Calculated properties

Task: estimate the HSE06 hybrid DFT result for Rh on Hf's site in monoclinic HfO2 in P21/c (net spin 1 μB at charge -2 and 0 μB at charge -3, in a metastable form at charge -3) (remark: a lower electronic state was found; such values missed their lab check).
Answer: Franck–Condon relaxation energy in charge state -2 after a vertical transition from charge state -3 2.03 eV and Franck–Condon relaxation energy in charge state -3 after a vertical transition from charge state -2 1.78 eV

Q: What does HSE06 on r2SCAN geometries give for an In atom (bonded to 4 O and 1 H; to 5 O without the defect; 1.97 Å from the defect) at an O vacancy holding one H (charge +1; as H on metal; the missing O was bonded to 1 In, 1 Ga and 1 Zn; nearest metals Zn at 1.9 Å, In at 2.2 Å, Zn at 2.7 Å, Ga at 2.9 Å and In at 3.2 Å) in InGaZnO4 in a low-density amorphous state at 5.24 g/cm³ (remark: such values missed their lab check, which had only other elements; a learned potential made the glass)?
A: The ¹¹⁵In quadrupole coupling C_Q (eQV_zz/h) is 227 MHz.

Q: What does RPBE//rev-vdW-DF2 give for the reaction PF3* → PF2* + F* on Ni-terminated δ-Ni2Si(100) (axes b < a < c) (remark: not checked against measurements)?
A: The reaction energy with each species adsorbed separately is 0.06 eV.

Task: estimate the HSE06 hybrid DFT result for arsenic substituting for oxygen (As_O) in β-Ga2O3 (O site, CN = 3 (Ga), d_avg = 1.87 Å, M = 1 μB (q = +2), 0 μB (q = +1), metastable at q = +2) (remark: one charge is never the lowest (negative U); the host also self-traps holes; such energies were too low in their lab check).
Answer: vertical emission energy for recombination of a valence band hole with the defect in charge state +1 0.24 eV and vertical optical ionization energy, hole to the valence band, initial charge state +2 2.48 eV

Task: estimate the r2SCAN+rVV10 result for the reaction MoCl5 → MoCl4* + Cl* at a full inhibitor layer of butanethiol (bound by BuSH → C4H9S* + ½ H2; 5.6 per nm²) on clean (100) surface of TiN (A = 1.78 nm² per cell) (remark: not checked against measurements; other bonds change too; the inhibitors move aside, over an unknown barrier; the reference layer relaxed to a lower form).
Answer: ΔE_rxn (separated reactants → adsorbed products) -0.33 eV

Q: What does HSE06 on r2SCAN+rVV10 geometries give for germanium-doped Hf0.5Zr0.5O2 in the polar Pca2_1 phase, Ge on 6.25% of cation sites ((111) film with εxx = εyy = -2% in the film plane, one Hf15Zr15Ge2O64 SQS supercell, homogeneous reversal, former spacer layers carrying the polarization afterwards and former polar layers acting as spacers)?
A: The computed E_gap (at the transition state) is 5.8 eV.

Task: estimate the DFT (PBEsol) result for anatase TiO2 co-doped with 2 V on Ti and 2 N on O sites per 8 formula units (stress-free P21 structure, lowest-energy arrangement identified, parent anatase axes, a ≤ b) (remark: not checked against measurements; includes local shifts around the defects).
Answer: mean Ti polar displacement along the a axis 0.022 angstrom, avg. Ti polar shift ∥ b 0.022 angstrom and mean Ti polar displacement along the c axis 0.000 angstrom

Task: estimate the r2SCAN+rVV10 result for one Cd atom on a free-standing pristine SnS2 monolayer with the octahedral 1T structure (transition-state structure for through-plane migration across the sheet).
Answer: atom-to-midplane distance of the sheet 2.08 angstrom, atoms-in-molecules (AIM) charge on Cd 0.89 e, Cd magnetic moment (Hirshfeld) 0.00 μB, total spin moment M_tot 0 μB, closest Cd–S distance 2.37 angstrom and energy required to deform the sheet 5.03 eV

Task: estimate the RPBE result for H solute at the Σ9 (221)[1-10] STGB in fcc Cu (solute coverage of 1.3 nm⁻²) (remark: the same calculation in r2SCAN missed its lab check).
Answer: solute segregation energy from its most stable site in bulk Cu to the most favourable segregation site (negative for exothermic segregation) -0.15 eV

Q: What does rev-vdW-DF2 give for the reaction Ru(PhEt)(chd)(g) + 1/9 (CH3)3CNH2(g) → Ru(s) + 43/9 CH3CCH(g) + 1/9 HCN(g) (PhEt: ethylbenzene, chd: 1,3-cyclohexadiene) (remark: this method missed its lab check, putting depositions too far uphill)?
A: The reaction energy (electronic) is 8.32 eV, the thermodynamic driving force as ΔG of reaction at 200 °C, each gas at 1 bar is 4.29 eV, the thermodynamic driving force as ΔG of reaction at 300 °C, each gas at 1 bar is 3.55 eV and the thermodynamic driving force as ΔG of reaction at 400 °C, each gas at 1 bar is 2.81 eV.

Q: What does PBEsol ΔSCF on r2SCAN+rVV10 geometries give for an N atom (in C6H19HfInN3O2; bonded to 2 C and Hf; one of 2 alike) of the adsorbed product of the step In-O-H* + Hf(NMe2)4 → In-O-Hf(NMe2)3* + HNMe2 (earlier: InMe3 binds at O-H and loses Me as CH4, then H2O replaces the grafted group's Me with OH, releasing CH4 (twice)) on α-cristobalite SiO2(101) surface with 4.9 single silanol groups per nm² (surface concentration Γ = 0.61 nm⁻²) (remark: not checked against measurements; the product may have lower forms)?
A: The N 1s BE shift from N attached to 2 C and one Hf in TDMAHf vapor is 0.71 eV.

Q: What does r2SCAN-D4//ωB97X-D3(BJ) give for the gas-phase dissociation AlMe(NHtBu) → Al(NHtBu) + CH3 (remark: not checked against measurements)?
A: The BDE(0 K) is 1.79 eV.